Computed values

an N vacancy with added F near the interface of SiO2 on the polar faces of GaN, 1.3 Å into the GaN from interface 1, the Ga face, (0001), of GaN against SiO2 | HSE06 (remark: one site in one model; the defect moves or rebonds away from this site; includes a wider rearrangement of the stack; a lower state of another sort isn't counted; its rebonding leaves an atom further out short of a bond; not checked against measurements) | binding energy (positive if bound) relative to interstitial F 4.9 Å into the GaN (Fermi level at the VBM of GaN) 3.75 eV